DFT results

Crystal, Space group, Case, Method, Result
corundum-type Ti2O3, R-3c, "(0001) surface, 4.6 Å film", MACE-MPA-0 (machine-learned potential), surface energy γ 1.2 J/m2
Sn3Si5, R3m, "neutral missing Si atom (v_Si) (site 2 of 5), supercell of 32 atoms, under silicon-rich conditions", PET-OMat-S (machine-learned potential), defect formation energy 1.7 eV